First-principles data

tetragonal YPtZnAl<sub>2</sub> in I4mm, (100) facet, 6.1 Å slab by r2SCAN (remark: doubtful) => mean density of states in a window of roughly ±0.2 eV centred on E<sub>F</sub> 0.660 states/eV per atom
hexagonal TiPo in P6<sub>3</sub>/mmc, (10-10) facet, 9.7 Å slab by HSE06 => mean density of states in a window of roughly ±0.2 eV centred on E<sub>F</sub> 0.495 states/eV per atom
monoclinic MoReS<sub>3</sub>Te in Pm, free-standing 2D crystal, layer count 5 by rVV10 (remark: doubtful: the cells may differ in a second way, such as a distortion that only some of them made, so their differences needn't come from the stated change) => mean density of states in a window of roughly ±0.2 eV centred on E<sub>F</sub> 0.651 states/eV per atom
Ti8Ta in I4/mmm, (110) surface, 12.2 Å film by r2SCAN+D3(BJ)-ATM => mean density of states in a window of roughly ±0.2 eV centred on E<sub>F</sub> 1.886 states/eV per atom